Simulation summary

* GdTiSbO6 (Pna21, orthorhombic): r2SCAN meta-GGA volumetric mass density 6.53 g cm⁻³, energy above the convex hull of competing phases -20 meV atom⁻¹, atomization energy per atom 5.99 eV atom⁻¹
* orthorhombic PbZrO3: r2SCAN meta-GGA volumetric mass density 8.00 g cm⁻³, energy above the convex hull of competing phases 34 meV atom⁻¹, atomization energy per atom 6.12 eV atom⁻¹; vs measured: density = 8.3 g/cm³
* CaMnSe2 (R-3m, rhombohedral): r2SCAN+rVV10 volumetric mass density 4.63 g cm⁻³, energy above the convex hull of competing phases 54 meV atom⁻¹, atomization energy per atom 4.35 eV atom⁻¹
* SrFeSbO5 (C2/c): r2SCAN meta-GGA volumetric mass density 5.23 g cm⁻³, energy above the convex hull of competing phases 16 meV atom⁻¹, atomization energy per atom 5.02 eV atom⁻¹
* Ba17Ca9SnO27 (P3m1, trigonal): PBE0 volumetric mass density 5.39 g cm⁻³, energy above the convex hull of competing phases 106 meV atom⁻¹
* RuB4 (Pmmn, orthorhombic): r2SCAN meta-GGA volumetric mass density 5.93 g cm⁻³, energy above the convex hull of competing phases 98 meV atom⁻¹, atomization energy per atom 6.28 eV atom⁻¹, Fermi-level density of states 0.05 per eV per atom
* DyWB4 (Pbam): r2SCAN+rVV10 volumetric mass density 10.27 g cm⁻³, energy above the convex hull of competing phases -48 meV atom⁻¹
* (NSF3)15(PSF3) (Cm, monoclinic): HSE06+D3 volumetric mass density 2.15 g cm⁻³, energy above the convex hull of competing phases 545 meV atom⁻¹